First-principles data

La2Pd2Ga4SiGe (Pmn21, orthorhombic), (2,2) superlattice
functional: PBEsol
volume: 19 Å³ per atom

CoRhPt4 (Cmme, orthorhombic), (2,2) superlattice
functional: r²SCAN
formation energy: -0.1 eV per atom